Computed values

CdAlSbS (R3m), (11-20) face, film thickness 8.5 Å | HSE06 | theoretical minimum vertical band gap: 2.096 eV
Na2ZrCl6 (R-3) | HSE06+D3(BJ) | theoretical minimum vertical band gap: 4.953 eV | orientationally averaged effective hole mass (harmonic average): 1.207 m₀
InGa2AsSb2 (Cm), (010) face, film thickness 6.5 Å | HSE06 | theoretical minimum vertical band gap: 1.158 eV
BeZn4S5 (I-4m2) | r2SCAN | theoretical minimum vertical band gap: 3.202 eV
Pb3Se2Te (P2/m) | HSEsol | theoretical minimum vertical band gap: 0.532 eV
TaIrO4 (C2/m), (100) face, film thickness 17.8 Å | sX-LDA | theoretical minimum vertical band gap: 2.455 eV
Rb3AuSn4 (Pmmn), (100) face, film thickness 17.7 Å | HSE06 | theoretical minimum vertical band gap: 0.552 eV
Hf2TiSiC4 (P3m1) | optB88-vdW | theoretical minimum vertical band gap: 1.018 eV
In2S3 (Fddd), (010) surface, 5.4 Å film | HISS | theoretical minimum vertical band gap: 3.717 eV [experiment: bulk In2S3 (β, I41/amd): smallest direct gap = 2.03 eV (300 K, optical)]
In4GaTe3Se2 (R3m), (010) face, film thickness 4.2 Å | HSE06 (remark: doubtful) | theoretical minimum vertical band gap: 0.634 eV
SrZrPdTe3 (P21/m), (010) face, film thickness 4.1 Å | BEEF-vdW | theoretical minimum vertical band gap: 0.780 eV
CsGaSe2 (C2/c), (001) face, film thickness 11.3 Å | GW (G₀W₀@r2SCAN) | theoretical minimum vertical band gap: 4.723 eV
KLiZnTe2 (I-4m2), (100) surface, 13.0 Å film | HSEsol | theoretical minimum vertical band gap: 2.078 eV
ZrSSe (Pmn21), 2D sheet, 5 ML | HSE06+D3 (remark: doubtful: the cell may not be fully relaxed) | theoretical minimum vertical band gap: 1.446 eV
Rb2AuCuTe2 (C2/m) | HISS+SOC | theoretical minimum vertical band gap: 2.354 eV
Cs3ReO4 (I-42m), (100) face, film thickness 6.7 Å | HSE06 | theoretical minimum vertical band gap: 2.166 eV
Ga2Al3As2Sb3 (R3m) | HSE06 | theoretical minimum vertical band gap: 0.468 eV
GeBiSbTe4 (C2/m) | HSE06@PBE | theoretical minimum vertical band gap: 0.787 eV [experiment: GeBiSbTe4 (trigonal, R-3m): band gap = 0.2 eV]
InGa2AlO6 (C2/c), (001) surface, 10.4 Å film | r2SCAN+rVV10 | theoretical minimum vertical band gap: 2.212 eV
TiP2O6F2 (P-3m1) | HISS | theoretical minimum vertical band gap: 4.973 eV | orientationally averaged effective hole mass (harmonic average): 1.762 m₀
KTlAu2Te2 (P-3m1), (11-20) surface, 9.3 Å film | HSE06 | theoretical minimum vertical band gap: 2.140 eV
AgTeI (C2/m), (010) surface, 4.2 Å film | HSE06 | theoretical minimum vertical band gap: 0.955 eV
GeO (Pmn21), sheet, 4 layers | HSE06 | theoretical minimum vertical band gap: 2.556 eV
Cs2PdH2 (Pnnm), (001) face, film thickness 10.8 Å | HSE06 | theoretical minimum vertical band gap: 2.346 eV